NpSeO$_{5}$, N$_{O}$ (site 3 of 3) in a sheet, 5% N doping; HSEsol (remark: doubtful); electron affinity: 5.40 eV
Ag$_{2}$RaSiSe$_{4}$ (space group I222), (100) slab, 10.3 Å thick; DFT-HSE06 (remark: doubtful: the cells may differ in a second way, such as a distortion that only some of them made, so their differences needn't come from the stated change); electron affinity: 3.67 eV
cesium dibromoiodide (space group R$\bar{3}$m), (11$\bar{2}$0) slab, 6.4 Å thick; vdW-DF3-opt1; electron affinity: 4.40 eV
Sr2CaBN3 (space group P4/mmm), (110) surface, 5.2 Å film; DFT-HSE06; electron affinity: 1.43 eV